Computed values

r²SCAN+rVV10 gives the band of the symmetric C-H stretch of CH3 bonded to C (2 modes per cell) at the reacting site after the step Cu(acac)2 → Cu(acac)* + acac* on bare Ru(0001) (1.0 nm² cell) (remark: such values missed their lab check in r2SCAN+rVV10; the product may have lower forms) an ω_harm (lowest mode of the band) of 2984 cm^-1 and an upper end of the band's harmonic frequency range of 3014 cm^-1.
DFT-LDA gives tetragonal P42/nmc HfO₂ with Y substituting 6.25% of the cation sites and charge-compensating vacancies on 1.56% of the O sites (εxx = εyy = 0% referred to the polar phase's (001) plane, this phase's own lowest-energy orientation, one SQS realization, Hf₃₀Y₂O₆₃) (remark: not checked against measurements; the tetragonal cell is distorted, and is tetragonal only on average) a pseudocubic lattice parameter bpc, with apc ≤ bpc ≤ cpc of 5.041 Å.
PBEsol ΔSCF on HSE06 geometries gives an O atom (bonded to 1 Si at 1.65 Å and 2 Ga at 1.91 to 2.19 Å; 4.8 Å from the defect's centre; 0.8 Å into the amorphous SiO2 from the interface) at an N vacancy (charge +3; 3.4 Å into the GaN from the interface) in a stack of SiO2 on GaN(1-100) (remark: atoms' shifts narrowly missed their lab check; one small model of the interface) a screening contribution to the O 1s binding-energy shift with respect to the average inside the a-SiO₂ without the defect of -1.51 eV.
harmonic transition-state theory on rev-vdW-DF2 predicts that the reaction H2O* → OH* + H* on Rh(111) precovered with 1.9 (EtCp) per nm² (1.57 nm² cell) (remark: this method missed its lab check on clean surfaces' barriers) has a log10 of the forward rate coefficient in s⁻¹ at 200 °C of 5.1, a log10 of the forward rate coefficient in s⁻¹ at 300 °C of 6.2, a log10 of the forward rate coefficient in s⁻¹ at 400 °C of 7.0, a log₁₀(k_−1/s⁻¹), reverse step, per site with θ = 1 for each reacting adsorbate, T = 300 °C of 6.6 and a log10 of the reactive uptake coefficient at 300 °C, excluding site blocking by the layer of -4.4.
RPBE//r²SCAN+rVV10 predicts that the reaction O-H* + POCl3 → O-POCl2* + HCl (first ligand exchange) on hydroxylated α-cristobalite SiO₂(101) (single silanols, 4.9 OH/nm²) (in-plane supercell area of 1.63 nm²) (remark: not checked against measurements) has an energy change on reactant adsorption (adsorbed minus separated) of -0.03 eV, a reaction energy after byproduct desorption, relative to the separated reactants of -0.35 eV, an energy change on going from infinitely separated reactants to surface-bound products, before any desorb of -0.29 eV and a ΔE for desorption of the volatile product of -0.06 eV.
GGA-PBEsol predicts that a Zn adatom on bare RuAl(110) (no reaction with the surface) (remark: the same calculation in r2SCAN+rVV10 missed its lab check) has a binding energy relative to the free atom (positive = bound) of 1.94 eV.
B3LYP-D4/C-PCM predicts that the third transition state in the aqueous cleavage of the Si-O bond of Si(C6H5)(OH)2-OSiH3 (a cluster model of a low-k film or a silane's monolayer) by HF2⁻ (3 further explicit waters, etchant at 1 mol/L, associative path; at this point: Si-O breaks) has a Si-O bond distance (bond to the leaving group) of 2.293 Å and a modulus of the imaginary frequency ωi of 119 cm^-1.
r²SCAN+rVV10 predicts that polar orthorhombic (Pca21) Hf0.5Zr0.5O2 with Al on 6.25% of the cation sites and Ta on 6.25% of the cation sites (clamped to the polar phase's (001) plane at +2% biaxial strain, in its own lowest orientation, one quasi-random Hf14Zr14Al2Ta2O64 cell) has an effective number of nearest neighbors of Al of 5.8, a mean bond distance of Al to its bonded neighbours of 1.967 Å, an effective number of nearest neighbors of Hf of 6.4, a mean bond distance of Hf to its bonded neighbours of 2.122 Å, an effective number of nearest neighbors of Zr of 6.4 and a mean bond distance of Zr to its bonded neighbours of 2.141 Å.
PBEsol + non-self-consistent spin-orbit coupling on rescaled r²SCAN geometries gives a free-standing 0.41 nm thick (112) film of diplatinum silicide (space group I4/mmm) (2-layer slab at 300 K, current in the [1-10] direction) (remark: not checked against measurements) a ballistic-limit G/W of 2.57 G₀/nm, a conductance per unit cross-section in the ballistic limit of 0.491 ×10¹⁵ S/m², a ballistic G/A as a fraction of the bulk value of 0.953 and a σ/σ_bulk (same constant τ) of 0.493.
r²SCAN+rVV10 predicts that the etch step (*N)2(*NH)SiF + HF(g) → (*N)(*NH)SiF2 + *NH (HF breaking the Si-N back bond (to *N), with a neighbouring group of the surface as the proton's relay) on β-Si3N4(0001) with 6.0 OH and 6.0 NH per nm² (1.50 nm² cell) (remark: the surface is metastable, as it has a lower form) has a zero-point vibrational energy (ZPVE) correction to the barrier height from the adsorbed state of 0.02 eV, a zero-point correction to the barrier measured from the separated reactants of 0.09 eV, a ZPE correction to E_ads (before reaction) of 0.08 eV and a zero-point vibrational energy (ZPVE) contribution to the reaction energy from isolated reactants to product of 0.10 eV.
HSE06 hybrid DFT predicts that an O vacancy near the interface of GeO2 on Ge(001) (2.1 Å into the amorphous GeO2 from interface 1, total charge +1, reaction: Ge-H-Ge → Ge-Ge + H on a nearby anion) (remark: one path at one site in one model; not checked against measurements) has an activation energy of the forward reaction of 1.35 eV.
r²SCAN+rVV10 gives P21/c ZrO₂ with 3.12% of the cations replaced by Y and 3.12% by V (0 GPa, Zr₃₀YVO₆₄ quasirandom supercell, single configuration) (remark: not checked against measurements) an energy relative to the polar orthorhombic Pca2_1 phase of -25.9 meV per formula unit.
PBEsol ΔSCF on r²SCAN+rVV10 geometries gives an N atom (in C6H18N3Sn; bonded to 2 C and Sn, and to Ti of the surface; one of 3 alike) of the adsorbed product of the step Sn(NMe2)4 → Sn(NMe2)3* + NMe2* on bare, unpassivated (100) TiN (adsorbed at a surface density of 0.86 × 10¹⁴ per cm²) (remark: its lab check passed, but had no case like this; the product may have lower forms; the hole is probably overscreened in this small cell) an EB(N 1s) (EF = 0, calibrated to one experimental line) of 399.19 eV and a N 1s relative binding energy (substrate line set to zero) of 1.75 eV.
detailed balance with unit sticking on optB88-vdW//rev-vdW-DF2 gives AlCl₂I on Al/Cu-terminated θ-CuAl₂(101) (remark: the same calculation in rev-vdW-DF2 missed its lab check on binding energies) a log10(k_des/s⁻¹) at 200 °C of -0.9, a log10(k_des/s⁻¹) at 300 °C of 2.1 and a log10(k_des/s⁻¹) at 400 °C of 4.2.
HSE06 ΔSCF on r²SCAN geometries gives the O–Sn complex (OC–SnC) in diamond (carbon) (charge +2, atom: O with 3 C at 1.61 to 1.63 Å and 1 Sn at 1.93 Å, part of the defect) (remark: such values missed their lab check; one k-point can split like atoms by about 0.3 eV) an O 1s XPS chemical shift vs. interstitial O (q = 0) of 4.36 eV.
transition-state theory on HSE06-D3(BJ)//r²SCAN+rVV10 predicts that the reaction H2S(g) → SH* + H* (dissociative adsorption; SH goes to the Ga atom and H to the P atom) at two bonded surface atoms (bare Ga and bare P) on GaP(110) (clean surface) (in-plane supercell area of 1.25 nm²) (remark: r2SCAN+rVV10 missed its lab check on barriers) has a log10(r/s⁻¹) per free site from the gas at 1 Torr and 400 °C of 3.0, a log10(r/s⁻¹) per free site from the gas at 1 Torr and 550 °C of 3.0, a log10(r/s⁻¹) per free site from the gas at 1 Torr and 700 °C of 2.9, a log10 of the first-order rate constant in s⁻¹ for barrier crossing from the adsorbed state at 400 °C of 6.4, a log10 of the first-order rate constant in s⁻¹ for barrier crossing from the adsorbed state at 550 °C of 7.6 and a log10 of the first-order rate constant in s⁻¹ for barrier crossing from the adsorbed state at 700 °C of 8.5.
r²SCAN+rVV10 predicts that a neutral Bi atom on Si's site in biaxially strained H-passivated Si(001)-2×1 (ε = −3.0%) (in-plane supercell area of 2.22 nm²) (remark: its k-points omit Γ, so the gap may be too wide) has an energy of the highest occupied slab level, Bi in the second atomic layer, vacuum-referenced of -3.93 eV, a lowest unoccupied level of the slab with Bi in the second atomic layer, relative to vacuum of -3.71 eV, a highest occupied level of the slab (with Bi in the top atomic layer, without that site's H, relative to vacuum) of -4.85 eV and a lowest unoccupied level of the slab (with Bi in the top atomic layer, without that site's H, relative to vacuum) of -3.71 eV.
r²SCAN+rVV10//rev-vdW-DF2 predicts that the reaction 2 WOCl4(g) + 3/2 Si2H6(g) → W(s) + WO2Cl2(g) + 3 SiCl2(g) + 9/2 H2(g) (remark: this method missed its lab check, putting depositions too far uphill) has a reaction energy (electronic) of 1.94 eV, a Gibbs reaction energy at 200 °C, all gases at 1 bar each of -1.55 eV, a Gibbs reaction energy at 300 °C, all gases at 1 bar each of -2.21 eV and a Gibbs reaction energy at 400 °C, all gases at 1 bar each of -2.86 eV.
r2SCAN meta-GGA gives an In atom (bonded to 5 O at 2.06 to 2.30 Å) in amorphous mixed oxide of indium, gallium and zinc in the atomic proportions 4:1:1 (non-defective cell, melt-quench realization 6) (remark: such values missed their lab check, which had only other elements; a learned potential made the glass) a C_Q(¹¹⁵In) of -291 MHz and an asymmetry parameter η of the electric field gradient tensor of 0.23.
HISS predicts that a germanium divacancy (VGe–VGe) in zinc blende SiGe (chemically ordered alloy, total spin moment of 1 μ_B in the -1 charge state and 0 μ_B in the -2 charge state) (remark: the same atoms are lower as another defect; this method missed its lab check) has a (-1/-2) level relative to the valence band maximum of 0.87 eV and a (-1/-2) level's depth below the conduction band minimum of 0.48 eV.
r2SCAN meta-GGA predicts that an ordered alloy with Ge on 1 of 16 Cu sites in copper (space group Fm-3m) (neutral Im-3m Cu₁₅Ge cell) has an average lattice parameter a referred to the host unit cell of 3.596 Å.
ωB97M-V/SMD//B3LYP-D4 predicts that the oxidative attack of Br₂ on the Al–P bond of the AlCl₂(H₂O)–PH₂ cluster model of AlP in water (stepwise oxidation mechanism, 3 additional explicit waters, etchant concentration 1 mol/L) (remark: this method missed its lab check; no saddle was found, so a constrained structure stands in for it; includes the metal's uptake of water; the metal may hold too few waters) has an electronic energy of the first transition state relative to the separated reactants (P-Br forms and Br-Br breaks) of -58.3 kJ/mol.
RPBE//rev-vdW-DF2 gives the reaction AlCl2I* → AlClI* + Cl* on Al-terminated D023-ZrAl3(110) (remark: this method puts whole depositions too far uphill) a ΔE_rxn (species adsorbed separately) of -0.16 eV.
HSE06 hybrid DFT predicts that the P–P complex (PSi–PSi) in hafnon (hafnium(IV) silicate) (charge +1, spin 1/2, about C1 symmetry, nucleus: Si with 4 O at 1.62 to 1.63 Å, 5.51 Å from the atom with the most spin) (remark: this charge is never the stable one; the isotropic part lacks core polarization) has an isotropic ²⁹Si hyperfine parameter A_iso of -1.77 MHz and a b(²⁹Si) (A∥ = a + 2b) of -0.21 MHz.